DFT results

Within PBEsol on HSE06 geometries, Ca(Ga)-Mn(Ga) in wurtzite gallium mononitride (P6₃mc, #186) (charge 0, spin 3/2, about Cs symmetry, nucleus: Ga with 4 N at 1.89 to 2.03 Å, 3.3 Å from the atom with the most spin, mean of 2 alike) is found to have an e²qQ/h for ⁶⁹Ga of 18.6 MHz and an atomic spin population (Voronoi partitioning) of 0.012 electrons.